First-principles data

gaseous GeH2(SiH3), name: dihydrido(silyl)germanium
functional: ωB97M-V//ωB97X-D3(BJ)
Ge 4p share of the extra electron's orbital in the relaxed anion: 64 %
Ge 4s share of the extra electron's orbital in the relaxed anion: 18 %
H 1s share of the extra electron's orbital in the relaxed anion: 9 %
Si 3p share of the extra electron's orbital in the relaxed anion: 7 %
root-mean-square radius of the extra electron's orbital in the relaxed anion: 1.9 Å

gaseous GeH(NH2)2, name: diamidohydridogermanium
functional: ωB97M-V//ωB97X-D3(BJ)
Ge 4p share of the extra electron's orbital in the relaxed anion: 57 %
Ge 4s share of the extra electron's orbital in the relaxed anion: 22 %
H 1s share of the extra electron's orbital in the relaxed anion: 11 %
N 2p share of the extra electron's orbital in the relaxed anion: 8 %
root-mean-square radius of the extra electron's orbital in the relaxed anion: 1.8 Å

gaseous GeH(NMe2), name: (dimethylamido)hydridogermanium
functional: ωB97M-V//ωB97X-D3(BJ)
Ge 4p share of the extra electron's orbital in the relaxed anion: 87 %
N 2p share of the extra electron's orbital in the relaxed anion: 8 %
share of the extra electron's orbital in the relaxed anion that lies outside the free atoms' occupied shells: 4 %
root-mean-square radius of the extra electron's orbital in the relaxed anion: 2.3 Å

gaseous Ge(NHMe)(NEtMe), name: (ethylmethylamido)(methylamido)germanium
functional: ωB97M-V//ωB97X-D3(BJ)
remark: the ion is at best metastable
Ge 4p share of the extra electron's orbital in the relaxed anion: 83 %
N 2p share of the extra electron's orbital in the relaxed anion: 8 %
share of the extra electron's orbital in the relaxed anion that lies outside the free atoms' occupied shells: 4 %
root-mean-square radius of the extra electron's orbital in the relaxed anion: 2.4 Å

gaseous GeMe3(StBu), name: (tert-butanethiolato)trimethylgermane
functional: ωB97M-V//ωB97X-D3(BJ)
remark: the ion is at best metastable
Ge 4p share of the extra electron's orbital in the relaxed anion: 30 %
S 3p share of the extra electron's orbital in the relaxed anion: 26 %
Ge 4s share of the extra electron's orbital in the relaxed anion: 17 %
C 2p share of the extra electron's orbital in the relaxed anion: 12 %
H 1s share of the extra electron's orbital in the relaxed anion: 5 %
C 2s share of the extra electron's orbital in the relaxed anion: 4 %

gaseous GeMe(SiH3), name: methyl(silyl)germanium
functional: ωB97M-V//ωB97X-D3(BJ)
Ge 4p share of the extra electron's orbital in the relaxed anion: 88 %
H 1s share of the extra electron's orbital in the relaxed anion: 8 %
root-mean-square radius of the extra electron's orbital in the relaxed anion: 2.0 Å

gaseous GeMeEt, name: ethyl(methyl)germanium
functional: ωB97M-V//ωB97X-D3(BJ)
Ge 4p share of the extra electron's orbital in the relaxed anion: 94 %
H 1s share of the extra electron's orbital in the relaxed anion: 5 %
root-mean-square radius of the extra electron's orbital in the relaxed anion: 2.1 Å

gaseous GeH2F2, name: difluorogermane
functional: ωB97M-V//ωB97X-D3(BJ)
Ge 4p share of the extra electron's orbital in the relaxed anion: 53 %
F 2p share of the extra electron's orbital in the relaxed anion: 20 %
Ge 4s share of the extra electron's orbital in the relaxed anion: 19 %
H 1s share of the extra electron's orbital in the relaxed anion: 5 %
root-mean-square radius of the extra electron's orbital in the relaxed anion: 1.7 Å

gaseous GeH2Br, name: bromogermyl radical
functional: ωB97M-V//ωB97X-D3(BJ)
Ge 4p share of the extra electron's orbital in the relaxed anion: 51 %
Ge 4s share of the extra electron's orbital in the relaxed anion: 19 %
Br 4p share of the extra electron's orbital in the relaxed anion: 16 %
H 1s share of the extra electron's orbital in the relaxed anion: 13 %
root-mean-square radius of the extra electron's orbital in the relaxed anion: 1.9 Å